Within vdW-DF-cx, MgPbO2 (P4/nmm) is found to have an E_f of -1.79 eV per atom.

La5V2Ru3 (I213) was studied in DFT-PBE, where its E_f equals -0.06 eV per atom.